First-principles data

Calculations on the etch step (*O)3Si(SH) + HF(g) + H2O(g) → (*O)3SiF + H2O(g) + H2S(g) (HF replacing SH, with H2O as the proton's relay) on α-cristobalite SiO2(101) with 4.9 single silanols per nm² (1.63 nm² cell) with transition-state theory on HSE06-D3(BJ)//r2SCAN+rVV10 with a ωB97M-V cluster correction (remark: r2SCAN+rVV10 missed its lab check on barriers) yield a log10 of the rate constant of crossing the barrier in s⁻¹ (from the adsorbed state, 25 °C) of -10.9, a log10 of the rate constant of crossing the barrier in s⁻¹ (from the adsorbed state, 250 °C) of -1.2 and a log10 of the rate constant of crossing the barrier in s⁻¹ (from the adsorbed state, 600 °C) of 4.0.